Computed values

[r2SCAN+rVV10] a Ge dangling bond (backed by two Ge and one O) near the interface of HfO2 on Ge(001), 0.4 Å into the Ge from interface 2, the lower (001) face of Ge against HfO2, total charge 0, reaction: among the atoms of Ge-H + HF, a step that breaks Ge-H, O-Hf, Hf-O, O-H and Hf-F and forms Ge-F, Hf-O and H-H (remark: one path at one site in one model; an end point may not be fully relaxed; may include a change elsewhere in the stack; the path dips below its start; not checked against measurements): initial-state energy relative to the isolated neutral passivated site and gas-phase HF = -1.36 eV